1. YPtCd (space group I4mm), neutral Cd vacancy, 27-atom cell: DFT (PBEsol) avg. 1NN radial relaxation around the defect (+ outward, − inward) -0.082 Å, largest displacement of a host atom 1.091 Å
2. BiGaO3(001) surface (space group C2/m), 20.7 Å film: DFT (PBEsol) (remark: doubtful: it includes the strain energy of another functional's geometry) surface energy σ 0.4 J m-2
3. ZnF2, thin (001)-oriented layer, about 8 Å thick, with Cd for the outermost Zn: HSE06@PBE EA 3.3 eV
4. MoSeTe (space group R3m), nanosheet, 2 layers: MACE-MPA-0+D3(BJ) (machine-learned potential) cleaving energy 0.6 J m-2
5. CuInO2(11-20) surface (space group R3m), 5.2 Å film: DFT (PBE) avg. NN distance rNN 1.960 Å, geometric slab thickness excluding atomic radii 3.594 Å, minimum distance between any two atoms 1.855 Å
6. Ga6As5Bi (space group Cm), silicon dopant on a gallium site (site 2 of 6), 1 in 18: PET-OMAD-S+D3(BJ) (machine-learned potential) ΔE_sub 0.7 eV
7. LaTaO4 (space group Cmc21), (010) surface, 7.5 Å film: vdW-DF-C09 calculated energy gap 3.2 eV
8. WMoSeTe3 (space group P3m1), neutral tellurium vacancy (site 2 of 3), 24-atom cell, from the pure elements: DFT (PBE) (remark: doubtful: it includes the strain energy of another functional's geometry) formation energy 2.2 eV
9. FeB-type HfSi(100) surface (space group Pnma), 3.4 Å film: RPBE mean density of states in a window of roughly ±0.2 eV centred on EF 0.794 states/eV per atom
10. CrSi (space group P213): DFT (r2SCAN) mean density of states in a window of roughly ±0.2 eV centred on EF 0.960 states/eV per atom
11. TaWN2(11-20) surface (space group P-6m2), 8.7 Å film: DFT-LDA WF 4.4 eV
12. InGaAlAs3(100) surface (space group Imm2), 8.2 Å film: HSEsol ionization potential 5.5 eV
13. Cd2AsCl (space group P3m1), (11-20) surface, 6.6 Å film: DFT (r2SCAN) EA 4.1 eV
14. Ta2VN3 (space group P3), titanium dopant on a tantalum site (site 2 of 4), 8.33% Ti: DFT (r2SCAN) mean density of states in a window of roughly ±0.4 eV centred on EF 0.151 states/eV per atom
15. Al3P2As (space group P3m1), Se substituting for P (site 4 of 4), 1 in 16: DFT (PBE) ΔE_sub 0.8 eV
16. GaAlO3 (space group R32): SevenNet-l3i5+D3(BJ) (machine-learned potential) atomic volume 9 A^3/atom
17. Zn3CdCl6Br2 (space group P3m1): PBE+D3 (remark: doubtful: it includes the strain energy of another functional's geometry) alloy formation enthalpy from the P3m1 parent compounds Cd2Cl3Br and Zn2Cl3Br 12.44 meV/atom
18. YAlO3 (space group Imma), lanthanum dopant on an yttrium site, 1 in 8: DFT (PBE) (remark: doubtful: it includes the strain energy of another functional's geometry) ΔE_sub 0.5 eV
19. tetragonal GeO2(001) surface, 5.8 Å film: DFT (PBEsol) avg. NN distance rNN 1.811 Å, geometric slab thickness excluding atomic radii 5.817 Å, minimum distance between any two atoms 1.811 Å
20. AlPO4(001) surface (space group P21), 9.0 Å film: PBE+D3(BJ) ionization potential 7.8 eV
21. Ti3Ta2NbC6(100) surface (space group C2/m), 4.7 Å film: DFT (r2SCAN) WF 4.0 eV
22. CuPt-ordered GaP0.5As0.5 (space group R3m): DFT (PBEsol) lattice parameter along the a axis 3.922 Å, c 19.23 Å
23. L10 AuCu(110) surface (space group P4/mmm), 16.0 Å film: DFT (r2SCAN) WF 4.9 eV
24. Nb3W2C2N3 (space group P3m1): DFT (PBEsol) mean density of states in a window of roughly ±0.4 eV centred on EF 0.169 states/eV per atom
25. HfPt3Se4Te4 (space group P3m1): DFT (r2SCAN) (remark: doubtful: the gap is so narrow that the bands may be crossed or inverted) calculated Eg^dir 0.481 eV
26. LuLaPt2Bi2 (space group R3m), neutral platinum vacancy (next to 4 Bi, 1 La and 3 Lu), 24-atom cell, from the pure elements: DFT (PBE) formation energy 1.8 eV
27. In2GaAl2Sb5 (space group Cm): PET-OMat-S+D3(BJ) (machine-learned potential) K0 47 GPa
28. YGa4AlN6 (space group Cm): DFT (PBE) calculated widest gap in the density of states around EF 1.998 eV, calculated E_gap (HOMO-LUMO) 1.998 eV
29. Al2NP(11-20) surface (space group P3m1), 5.2 Å film: DFT (PBE) avg. NN distance rNN 1.974 Å, geometric slab thickness excluding atomic radii 4.351 Å, minimum distance between any two atoms 1.813 Å
30. Mn3Ir(0001) surface (space group P63/mmc), 4.0 Å film: DFT (PBE) (remark: doubtful) WF 5.0 eV
31. LiPd2AsO4 (space group P4/nmm): DFT (PBE) atomic volume 13 A^3/atom
32. ordered GaTe0.5Se0.5, nanosheet: rev-vdW-DF2 (remark: doubtful) EA 4.1 eV